| formula | system | functional | remark | bond length Ga-H [Å] | shortest bond length Ga-N [Å] | longest bond length Ga-N [Å] |
|---|---|---|---|---|---|---|
| clean GaN(10-10) | surface Ga atom (bonded to H and 3 N; 0.2 Å above the adsorbate-free surface's top heavy atom) beside reacted SiH4 (split into SiH3 (on N) and H (on Ga)), surface coverage 1.01 nm⁻² | r2SCAN+rVV10 | other products may be lower | 1.55 | 1.95 | 2.03 |